First-principles data

## Fe2MoO6 (#109)
HSE06 results
average altermagnetic spin splitting (HSE06): 0.128 eV

## NbAsO3 (#11)
r²SCAN+rVV10 results
crystal density: 4.53 g/cm³
decomposition energy ΔE_d (compound minus competing phases): 103 meV atom⁻¹
crystal binding energy relative to isolated atoms: 5.84 eV atom⁻¹

## MgB4O7 (#9)
r²SCAN+rVV10 results
ΔE_f: -2.66 eV atom⁻¹

## Co3WN5 (#156)
r²SCAN results
mean atomic volume: 10.2 Å³ per atom

## CoGaAl2 (#164)
r²SCAN results
crystal density: 4.50 g/cm³
decomposition energy ΔE_d (compound minus competing phases): 153 meV atom⁻¹
crystal binding energy relative to isolated atoms: 3.86 eV atom⁻¹
DOS at the Fermi level: 0.37 per eV per atom

## CuMnFeO3 (#11), (1 0 -1)-oriented surface
r²SCAN results
surface energy per unit area: 0.72 J m-2

## Ta3Al3Bi4 (#156)
r²SCAN+rVV10 results
ΔE_f: -0.09 eV atom⁻¹

## SnIrO4 (#47)
r²SCAN+rVV10 results
remark: the magnetic order is undecided
net magnetization: 0.01 Bohr magnetons per atom

## GeS3 (#164)
r²SCAN+rVV10 results
crystal density: 3.24 g/cm³
decomposition energy ΔE_d (compound minus competing phases): 148 meV atom⁻¹
crystal binding energy relative to isolated atoms: 3.47 eV atom⁻¹
DOS at the Fermi level: 0.16 per eV per atom
expt.: GeS3 (amorphous): density 2.5 g/cm³

## CoAlCrO4 (#74)
r²SCAN+U results
site magnetic moment (max.): 2.49 μB
J_s: 0.00 T
FM stabilisation energy against the most favourable competing order: -37 meV per magnetic atom

## NiFe2O4 (#24)
r²SCAN+U results
site magnetic moment (max.): 3.97 μB
J_s: 0.32 T
FM stabilisation energy against the most favourable competing order: -185.4 meV per magnetic atom
expt.: NiFe2O4 (Fd-3m): ordered moment 4.73 μB (for Fe, octahedral site, neutron diffraction); NiFe2O4 (spinel, Fd-3m): saturation magnetisation 0.34 T (saturation)

## Li4OCl2 (#139)
r²SCAN results
K_0: 44 GPa

## Ca2CuIn (Amm2)
r²SCAN results
ΔE_f: -0.32 eV atom⁻¹

## TaVSbTe6 (#1)
r²SCAN+rVV10 results
remark: the magnetic order is undecided
net magnetization: 0.11 Bohr magnetons per atom

## Ac2Zn3P4 (#31), treated as non-magnetic
r²SCAN+rVV10 results
mean atomic volume: 21.8 Å³ per atom

## Zr3As2Se4 (#71)
r²SCAN+D4 results
K_0: 92 GPa